Simulation summary

Ca3WN4 (#31) / DFT (r2SCAN) / elastic constant C11 147 GPa / elastic constant C12 102 GPa / elastic constant C13 71.6 GPa / elastic constant C22 150 GPa / elastic constant C23 69.0 GPa / elastic constant C33 78.3 GPa
ScTiRh2 (#123) / DFT (r2SCAN) / elastic constant C11 267 GPa / elastic constant C12 100 GPa / elastic constant C13 137 GPa / elastic constant C33 219 GPa / elastic constant C44 58.9 GPa / elastic constant C66 49.5 GPa
Sr2Ni2In3 (#12) / DFT (r2SCAN) / elastic constant C11 77.0 GPa / elastic constant C12 36.3 GPa / elastic constant C13 26.8 GPa / elastic constant C22 97.6 GPa / elastic constant C23 56.7 GPa / elastic constant C33 101 GPa
La2Pd7Al12 (P-6) / DFT (r2SCAN) / elastic constant C11 175 GPa / elastic constant C12 95.8 GPa / elastic constant C13 76.3 GPa / elastic constant C33 225 GPa / elastic constant C44 52.2 GPa